{"formula": "In4P3Sb", "sg": "P1", "case": "neutral antimony antisite on the phosphorus site (site 1 of 3), 32 atoms/cell", "xc": "HSE06", "calculated largest eigenvalue gap in the neighborhood of the Fermi level [eV]": 0.628, "calculated occupied-unoccupied gap [eV]": 0.628}
{"formula": "MgZn3Se4", "sg": "P-43m", "xc": "GW (G0W0@r2SCAN)", "calculated largest eigenvalue gap in the neighborhood of the Fermi level [eV]": 2.760, "calculated occupied-unoccupied gap [eV]": 2.760}
{"formula": "ScInAl2N4", "sg": "Pmm2", "case": "lead atom occupying an aluminum lattice site (site 1 of 2), 1-in-8 replacement", "xc": "HSE06", "calculated largest eigenvalue gap in the neighborhood of the Fermi level [eV]": 0.724, "calculated occupied-unoccupied gap [eV]": 0.000}
{"formula": "SnSb4Se7", "sg": "P21/m", "xc": "HSE06", "calculated largest eigenvalue gap in the neighborhood of the Fermi level [eV]": 0.691, "calculated occupied-unoccupied gap [eV]": 0.691}
{"formula": "La2H2Cl3I", "sg": "P3m1", "case": "Br substituting for Cl (site 2 of 3), 1 in 12", "xc": "MN12-SX", "calculated largest eigenvalue gap in the neighborhood of the Fermi level [eV]": 4.437, "calculated occupied-unoccupied gap [eV]": 4.437}
{"formula": "Zn4S2SeTe", "sg": "P3m1", "xc": "HSE06@PBE", "calculated largest eigenvalue gap in the neighborhood of the Fermi level [eV]": 1.106, "calculated occupied-unoccupied gap [eV]": 1.106}
{"formula": "kesterite-type Cu2ZnGeS4", "case": "lead atom occupying a zinc lattice site, 1-in-5 replacement", "xc": "evGW@r2SCAN", "remark": "doubtful: the step to a band edge, which was taken from another method's bands, may not hold here", "calculated largest eigenvalue gap in the neighborhood of the Fermi level [eV]": 1.538, "calculated occupied-unoccupied gap [eV]": 1.538, "expt.": "undoped Cu2ZnGeS4 (kesterite, I-4): band gap = 1.85 eV (direct)"}
{"formula": "Rb2Mg3GeP4", "sg": "C222", "case": "neutral helium interstitial, 30 atoms/cell", "xc": "HSE06", "calculated largest eigenvalue gap in the neighborhood of the Fermi level [eV]": 1.715, "calculated occupied-unoccupied gap [eV]": 1.715}
{"formula": "Zr3TiO8", "sg": "Cmmm", "case": "hafnium atom occupying a zirconium lattice site (site 1 of 2), 1-in-6 replacement", "xc": "HSE06", "calculated largest eigenvalue gap in the neighborhood of the Fermi level [eV]": 4.250, "calculated occupied-unoccupied gap [eV]": 4.250}
{"formula": "Li3MnO4", "sg": "Pmn21", "case": "fluorine atom occupying an oxygen lattice site (site 1 of 3), 12.5% F substitution", "xc": "RS-DDH", "calculated largest eigenvalue gap in the neighborhood of the Fermi level [eV]": 4.454, "calculated occupied-unoccupied gap [eV]": 4.454, "total spin magnetic moment of the cell [μ_B]": 5, "maximum local spin moment [μ_B]": 2.505}
{"formula": "H4MnPO5F", "sg": "P-1", "case": "neutral hydrogen monovacancy (site 3 of 4), 24 atoms/cell", "xc": "vdW-DF", "calculated largest eigenvalue gap in the neighborhood of the Fermi level [eV]": 0.679, "calculated occupied-unoccupied gap [eV]": 0.311}
{"formula": "CsKCdPb", "sg": "Ama2", "xc": "HSE06", "calculated largest eigenvalue gap in the neighborhood of the Fermi level [eV]": 0.459, "calculated occupied-unoccupied gap [eV]": 0.459}
{"formula": "TiSnS3Se", "case": "neutral tin monovacancy in a sheet, 36 atoms/cell", "xc": "HISS", "calculated largest eigenvalue gap in the neighborhood of the Fermi level [eV]": 1.000, "calculated occupied-unoccupied gap [eV]": 1.000}
{"formula": "In2Al3As4Sb", "sg": "I-4m2", "case": "tin atom occupying an arsenic lattice site (site 2 of 2), 1-in-12 replacement", "xc": "r2SCAN+D3(BJ)", "calculated largest eigenvalue gap in the neighborhood of the Fermi level [eV]": 0.799, "calculated occupied-unoccupied gap [eV]": 0.000}
{"formula": "Cd2ZnS3", "sg": "P63mc", "xc": "r2SCAN50", "calculated largest eigenvalue gap in the neighborhood of the Fermi level [eV]": 4.976, "calculated occupied-unoccupied gap [eV]": 4.976}
{"formula": "beta-GaS", "sg": "P63/mmc", "case": "sodium atom occupying a gallium lattice site, 1-in-16 replacement", "xc": "evGW0@PBEsol", "calculated largest eigenvalue gap in the neighborhood of the Fermi level [eV]": 1.163, "calculated occupied-unoccupied gap [eV]": 1.163, "expt.": "undoped GaS (P63/mmc): band gap = 2.5 eV"}